Simulation summary

r2SCAN gives a neutral Y vacancy in YRuRh2C [P4/mmm] (30-atom cell, from the pure elements) a defect formation energy of 5.34 eV.
PBEsol gives an Ir-for-Co substitution (Ir_Co) (16-fold site) in Co2 Fe1 [R3m] (1 in 16) a density of states within about 0.4 eV of the Fermi level of 1.112 states/eV per atom, a spin polarisation near the Fermi level of -39.08 %, a net spin moment of the cell of 42.99 μB and a largest spin moment on one atom of 2.744 μB.
PBEsol gives the (100) surface of MgSc2Au2 [P4/mbm] (7.6 Å film) a work function of 3.75 eV.
r2SCAN gives Cu1 Fe1 Ni1 Pd8 [Cm] a net moment of 0.62 μB/atom.
LAK predicts that Co3 Ge4 Pt1 [Pm] (remark: doubtful: it includes the strain energy of another functional's geometry) has an energy of formation of -0.01 eV/atom.
r2SCAN predicts that Cu2 Hg1 S1 Si1 Te3 [Cm] has a lattice constant a of 8.463 Å, a lattice constant b of 8.514 Å and a lattice constant c of 7.037 Å.
PBEsol predicts that the (11-20) surface of S2 Se1 Zn3 [P3m1] (5.8 Å film) has a computed smallest direct gap of 2.288 eV.
PBEsol predicts that the (11-20) surface of GaAl3P2As2 [P3m1] (9.8 Å film) has a computed smallest direct gap of 1.612 eV.
LDA predicts that a neutral Sc antisite on the Ag site (Sc_Ag) (next to 6 Ag and 8 Sc) in Ag3 Sc2 [I4/mmm] (25-atom cell) has a density of states within about 0.4 eV of the Fermi level of 0.868 states/eV per atom.
r2SCAN+rVV10 predicts that W3MoSSe7 [Pm] has a lattice constant a of 5.689 Å, a lattice constant b of 3.286 Å and a lattice constant c of 13.07 Å.
r2SCAN gives the (10-10) surface of As2 Au1 Hf6 [P-62m] (6.4 Å film) a work function of 3.95 eV.
HSE03 gives the (10-10) surface of Co2 Sc1 [P6_3/mmc] (4.1 Å film) (remark: doubtful: it includes the strain energy of another functional's geometry) a surface energy of 1.39 J/m2.